formula	case	functional	remark	log10 of the site-normalized net reaction rate in s⁻¹ at 150 °C, with competing channels neglected	log10 of the site-normalized net reaction rate in s⁻¹ at 250 °C, with competing channels neglected	log10 of the site-normalized net reaction rate in s⁻¹ at 350 °C, with competing channels neglected
amorphous SiO2 film surface with an areal OH density of 4.1/nm²	reaction [C2H3O2]* + Hf(NMe2)4 → NMe2* + [C2H3O2]Hf(NMe2)3 (Hf(NMe2)4 = tetrakis(dimethylamido)hafnium) at a full inhibitor layer of acetic acid (bound by AcOH + OH* → C2H3O2* + H2O; 3.4 per nm²), less one molecule per cell,, supercell area 1.45 nm², p_gas = 10 Pa	transition-state theory on r2SCAN+rVV10	not checked against measurements; an unconfirmed saddle; one patch of a glass that a learned potential made; the slab has a lower form; with estimated vibrations	0.3	-0.8	-1.5